First-principles data

Crystal, Symmetry, Case, Theory, Remark, Result
Ni5Pt6Sb, Immm, -, r2SCAN with spin–orbit coupling, -, Sb orbital moment for magnetization along the a axis -0.005 μB; orbital magnetic moment of antimony with spins along c -0.007 μB
ThCr2Si2-type SrCo2Si2, -, -, r2SCAN meta-GGA, -, thermal pressure slope ∂Pth/∂T along a at 300 K 3.1 MPa/K; thermal pressure coefficient along the b axis at 300 K 3.1 MPa/K; thermal pressure coefficient along the c axis at 300 K 1.7 MPa/K
Ag2MgGeO4, I-4, "magnesium antisite on the germanium site (Mg_Ge), in equilibrium with the phases into which the crystal would decompose", r2SCAN with HSE06 band edges, -, E_form at the VBM (q = -2) 6.17 eV
LiBa2ReN4, P21/m, "vacancy on the rhenium sublattice (V_Re), in the growth that favours it most", r2SCAN with HSE06 band edges, -, energy of defect formation with the Fermi level at the gap centre 2.37 eV
HgZnNiF6, P-31c, -, r2SCAN+U, -, main component Vzz of the EFG tensor at Hg -1.11 ×10²¹ V/m²; η of the EFG at Hg 0.00; magnitude of e²qQ/h at the Hg site 10.4 MHz; highest NQR transition frequency for Hg 5.18 MHz
LaBiO3, R3c, holes, HSE06 with spin–orbit coupling, -, S at carrier concentration 1e+18 cm⁻³ and T = 900 K 847 μV K⁻¹; S at carrier concentration 1e+19 cm⁻³ and T = 900 K 648 μV K⁻¹; S at carrier concentration 1e+20 cm⁻³ and T = 900 K 450 μV K⁻¹; S at carrier concentration 1e+21 cm⁻³ and T = 900 K 251 μV K⁻¹
La6AuZn2, Fmmm, -, r2SCAN meta-GGA, -, main component Vzz of the EFG tensor at Au -6.25 ×10²¹ V/m²; η of the EFG at Au 0.77; magnitude of e²qQ/h at the Au site 82.6 MHz; highest NQR transition frequency for Au 45.2 MHz
SrZn, Cmcm, -, r2SCAN meta-GGA, -, "intraband plasma frequency 3.33 eV; vF,rms 5.02 ×10⁵ m/s; λ × ρ0 24.1 ×10⁻¹⁶ Ω m²; minimum plasma energy ħω_p 1.91 eV; largest intraband plasma frequency 5.08 eV; ρ0λ along the best axis 11.1 ×10⁻¹⁶ Ω m²"
Bi(SO4)F, C2/m, holes, HSE06 with spin–orbit coupling, -, S at carrier concentration 1e+18 cm⁻³ and T = 600 K 716 μV K⁻¹; S at carrier concentration 1e+19 cm⁻³ and T = 600 K 518 μV K⁻¹; S at carrier concentration 1e+20 cm⁻³ and T = 600 K 320 μV K⁻¹; S at carrier concentration 1e+21 cm⁻³ and T = 600 K 126 μV K⁻¹
InAlSe3, Cmc21, -, r2SCAN+rVV10, -, root-mean-square displacement of In along one axis at 0 K 0.043 Å; root-mean-square displacement of Al along one axis at 0 K 0.054 Å; root-mean-square displacement of Se along one axis at 0 K 0.045 Å
Sb2Te3, C2/m, -, r2SCAN with spin–orbit coupling, "The undoped crystal's own electrons and holes change the coefficient by 10 μV/K or more up to 10¹⁹ per cm³ at 600 K and up to 10²⁰ at 900 K, and the second set's often at heavier doping and lower temperature too. Those values, of which some even have their sign reversed, hang on the gap, and on giving electrons and holes the same relaxation time. r2SCAN usually makes a gap too narrow. HSE06 gives these bands a gap of 0.38 eV", "S (undoped, highest-σ direction, 600 K) -10 μV K⁻¹; S (undoped, highest-σ direction, 900 K) -25 μV K⁻¹; zero-doping Seebeck coefficient at 600 K in the second most conductive principal direction -26 μV K⁻¹"
Sc3Au4Sn4, Immm, -, r2SCAN meta-GGA, -, main component Vzz of the EFG tensor at Au -7.72 ×10²¹ V/m²; η of the EFG at Au 0.06; magnitude of e²qQ/h at the Au site 102 MHz; highest NQR transition frequency for Au 51.1 MHz
Mn3Co4Ga, I4/mmm, -, r2SCAN with spin–orbit coupling, -, orbital magnetic moment of cobalt with spins along c 0.020 μB; Co orbital moment for magnetization along the a axis 0.018 μB
DyCo3B2, P6/mmm, -, r2SCAN meta-GGA, "The state that began with all its spins parallel has moments of quite other sizes, and lies 16 meV per spin above this order in r2SCAN, which is far less than in the model. So its spins don't follow the model, and none of these values can be relied on", θCW without 4f moments 30 K
ordered GaSb0.75As0.25, P-43m, oxygen substituting for arsenic (O_As), DD-RSH-CAM, -, (0/+) donor level above the valence band 0.29 eV; (0/+) donor level below the conduction band 0.18 eV; (−/0) acceptor level above the valence band 0.29 eV; (−/0) acceptor level below the conduction band 0.18 eV
paraelectric Sn2P2S6, -, -, r2SCAN with spin–orbit coupling, -, S_undoped(900 K) -491 μV K⁻¹